First-principles data

At the PBEsol level, Nb_Ti (site 2 of 4) in Ti₄Cu₃Al (space group P4mm, #99) (substitution level 1/16) shows a substitution energy of 0.48 eV.
According to LDA, Al substituting for Mg (next to 3 Ir and 5 Rh) in Mg4IrRh3 (space group R-3m) (1 in 16) (remark: doubtful: it includes the strain energy of another functional's geometry) has a substitution energy of -1.81 eV.
At the r²SCAN+D3(BJ) level, I substituting for Se (site 6 of 6) in TiSnTaSe6 (space group P3m1) (1 in 24) shows a substitution energy of -0.11 eV.
According to LDA, K substituting for Ba in BaTaSe3 (space group P63/mmc) (1 in 6) (remark: doubtful: it includes the strain energy of another functional's geometry) has a substitution energy of 1.79 eV.
According to MS1, Mo_Ta in TaPd (space group P4/nmm, #129) (substitution level 1/16) (remark: doubtful: it includes the strain energy of another functional's geometry) has a substitution energy of 1.07 eV.
According to r²SCAN+SOC, La_Nb in hexagonal NbB₂ (substitution level 1/8) (remark: doubtful) has a substitution energy of 3.43 eV.
According to MACE-MPA-0 (machine-learned potential), Fe substituting for Cu (site 1 of 2) in Cu (space group C2/m) (1 in 27) has a substitution energy of 0.73 eV.
At the HSE06 level, Zr substituting for Hf (6-fold site) in Hf5IrGa2 (space group Fmmm) (1 in 20) (remark: doubtful: it includes the strain energy of another functional's geometry) shows a substitution energy of -0.12 eV.
According to PBEsol, Au_Zn (12-fold site) in AgCu₄Zn₈ (space group C2/m, #12) (substitution level 1/16) has a substitution energy of -0.08 eV.
At the PBEsol level, Lu_Y in y-Y₂Si₂O₇ (substitution level 1/8) (remark: doubtful: the cell isn't fully relaxed) shows a substitution energy of 0.29 eV.
At the r²SCAN+SOC level, As_Si in Nb₅Si₃ (space group P6₃/mcm, #193) (substitution level 1/12) shows a substitution energy of -0.05 eV.
At the PET-OMAD-S (machine-learned potential) level, Cu_Pt in A15 Mo₃Pt (substitution level 1/8) shows a substitution energy of 0.98 eV.
At the r2SCAN level, Sb_Si in Ir₂Si (space group Pnma, #62) (substitution level 1/8) shows a substitution energy of 2.67 eV.
According to mBEEF, Ge substituting for Al in Sr3Pt4Al4 (space group I-42m) (1 in 12) (remark: doubtful: it includes the strain energy of another functional's geometry) has a substitution energy of 0.23 eV.
According to HSE06, Cd_In (site 4 of 6) in ordered InP₀.₅Sb₀.₅ (space group Pm, #6) (substitution level 1/12) (remark: doubtful) has a substitution energy of 0.71 eV.
According to AM05, Al substituting for Sn (4-fold site) in BaIr2Sn2 (space group Cmme) (1 in 12) (remark: doubtful: it includes the strain energy of another functional's geometry) has a substitution energy of -0.18 eV.
At the PET-OMat-S (machine-learned potential) level, P_N in perovskite LaZrNO₂ (substitution level 1/8) shows a substitution energy of 2.13 eV.
At the LDA level, Sb_Te in TeSe₂ (space group C2, #5) (substitution level 1/8) (remark: doubtful: it includes the strain energy of another functional's geometry) shows a substitution energy of -0.42 eV.
According to r2SCAN, In_Sn in YRh₂Sn (space group I4/mmm, #139) (substitution level 1/8) has a substitution energy of 0.00 eV.
At the r2SCAN level, Al_Si in MnCo₂Si (space group P4/mmm, #123) (substitution level 1/8) shows a substitution energy of 0.07 eV.
According to HSE06, Ti_Gd in GdNbO₄ (space group C2/c, #15) (substitution level 1/4) (remark: doubtful: it includes the strain energy of another functional's geometry) has a substitution energy of 2.98 eV.
At the r2SCAN level, Er substituting for Sc in Sc2AgSi2 (space group P4/mbm) (1 in 12) (remark: doubtful: it includes the strain energy of another functional's geometry) shows a substitution energy of -0.51 eV.
At the MACE-MPA-0 (machine-learned potential) level, Sc_Y in Mg₃YPd₄ (space group P4/mmm, #123) (substitution level 1/4) shows a substitution energy of -0.16 eV.
At the BEEF-vdW level, Bi substituting for Sb in YbCuSb (space group Cmc21) (1 in 8) (remark: doubtful: it includes the strain energy of another functional's geometry) shows a substitution energy of 0.51 eV.